Formula & Space group & Functional & Remark & Θ$_{D}$ (elastic) [K] \\
\hline
Mn$_{5}$Fe & Cmmm & r2SCAN meta-GGA & doubtful & 463.8 \\